Simulation summary

Q: What does HSE06 give for N substituting for O complexed with the H interstitial (N_O–H_i) in θ-alumina (C2/m) (charge -1, spin 1/2, on the O site with 3 Al at a mean 1.83 Å, about Cs symmetry, nucleus: O with 3 Al at 1.78 Å, 2.93 Å from the atom with the most spin) (remark: this charge is never the stable one)?
A: The net p spin on the atom (in its PAW sphere) is 0.039 electrons.

Task: estimate the r2SCAN on r2SCAN+rVV10 geometries result for one triplet O2 molecule in HfAl2O5 glass (energetically preferred site in one glass model, centered 1.35 Å from the nearest atom of the unperturbed network, closest approach O–Al at 2.11 Å) (remark: not checked against measurements; a learned potential made the glass; bonds of the glass change; the search can miss sites where the gas takes an electron or reacts).
Answer: solution energy (from the free gas, negative if bound) 1.71 eV

Q: What does r2SCAN give for O vacancy with added F near the amorphous HfO2/amorphous In3GaZn2O8 interface (a-In3GaZn2O8 side of interface 1, d = 1.2 Å) (remark: one site in one model; the defect moves or rebonds away from this site; a lower structure may be missing; not checked against measurements)?
A: The binding energy (positive if bound) relative to interstitial F 5.4 Å into the amorphous In3GaZn2O8 (Fermi level at the VBM of amorphous In3GaZn2O8) is 1.81 eV.

Q: What does RPBE//r2SCAN+rVV10 give for the reaction H(surface) + 1/2 F2(g) → F(surface) + 1/2 H2(g) on diamond(111), with one H on each top C atom, after replacing 18.3 H per nm² by F (0.88 nm² surface cell) (remark: r2SCAN+rVV10 missed its lab check on metals)?
A: The mean reaction energy (from zero up to this coverage) is -1.29 eV.

Task: estimate the r2SCAN result for La in solid solution in palladium silicide (P-62m) (chemical-potential range limited by precipitation of the pure elements or by vacancies forming spontaneously, without other compounds as competing phases) (remark: this method missed its lab check; this route is in doubt).
Answer: equilibrium activation energy of diffusion by Pd vacancies, from its most stable site (Pd-rich) 4.00 eV and equilibrium activation energy of diffusion by Pd vacancies, from its most stable site (Si-rich) 1.30 eV

Q: What does RPBE//rev-vdW-DF2 give for the dissociation of adsorbed HCHO into adsorbed CH2 and O on Mo(110) at an EtCp precoverage of 2.3 nm⁻² (surface cell area 1.75 nm²)?
A: The activation barrier from the adsorbed reactant is 0.50 eV and the reverse activation barrier from the separately adsorbed products is 1.63 eV.

Q: What does ωB97M-V/C-PCM//B3LYP-D4 give for the wet-etch reaction in which liquid water breaks the Ge-Ge bond of germanium modeled as a Ge(OH)F2-GeH3 cluster (3 additional explicit water molecules, pure water, associative mechanism) (remark: this method missed its lab check; ωB97M-V's barriers for Ge and SiGe are far above those from measured etch rates)?
A: The Gibbs energy barrier at 25 °C (largest rise from the reactants or any minimum reached first) is 185.5 kJ/mol and the log10 of the Eyring rate per bond in s⁻¹ (25 °C, in pure water) is -19.7.

Q: What does HISS give for La on Hf's site in HfO2 (Pca21) (net spin 1 μB at charge 0 and 0 μB at charge -1) (remark: the same atoms are lower as another defect; such barriers missed their lab check, and real ones can be far lower)?
A: The classical capture barrier from the configuration-coordinate curves (hole capture at charge -1) is 0.00 eV and the Marcus capture barrier (hole capture at charge -1) is 0.02 eV.